First-principles data

When Li2PtIn (space group F-43m) is calculated with PET-OMat-S (machine-learned potential), the atomic volume is 16.2 A^3/atom.